Calculated properties

copper germanide CuGe64 (space group R-3m), temperature: 1200 by PET-MAD, by classical dynamics → average coefficient of linear thermal expansion between 300 K and 1200 K from MD simulations using a universal machine-learning potential 8.0 ppm/K